Calculated properties

Crystal, System, Theory, Remark, Result
C-alloyed polar Pca2₁ ZrO2 with C on 3.12% of cation sites, "zero stress, single Zr31CO64 SQS, homogeneous polarization switching via the tetragonal phase", r²SCAN, not checked against measurements, "switching barrier 78.6 meV per formula unit; energy of the reversed state relative to the start, with the dopants left in place 0.0 meV per formula unit; spontaneous polarization (half the charge switched along c) 49.4 μC/cm²"
"acetylacetone (enol) adsorbed on Ge(100)-(2×1), with one OH and one H on each dimer, and every OH on the same side of the row", associative (non-dissociative) adsorption at 0.78 nm⁻², rev-vdW-DF2//r²SCAN+rVV10, not checked against measurements, adsorption energy (negative if bound) -0.64 eV
•Ga≡As3 defect near the HfO2/GaAs(110) interface, "1.0 Å into the GaAs from interface 2, the lower (110) face of GaAs against HfO2, total charge +1, reaction: Ga-H + H on an anion → bare Ga + H2", r²SCAN + harmonic transition-state theory, one path at one site in one model; only H's modes are counted; no tunnelling; not checked against measurements, "kinetic isotope effect on the reverse rate, hydrogen over deuterium (at 125 °C) 2.1; kinetic isotope effect on the reverse rate, hydrogen over deuterium (at 400 °C) 2.1"
borophosphosilicate glass (BPSG) with 3 B and 2 P atoms per 14 Si atoms (Si28B6P4O75 cell), "reaction B-O + NH3 → B-NH2 + H-O of one molecule with one B-O bond, single representative site, bond length 1.35 Å, bond angle 149° at the leaving O, nearest neighbors 3 O for the attacked B and 1 B and 1 Si for the leaving O", PBE0-D3(BJ) on r²SCAN+rVV10 geometries, not checked against measurements; the glass is a bond-switching model; other bonds change too, energy of the molecule beside the bond before it reacts (relative to the free gas and the empty glass) -0.76 eV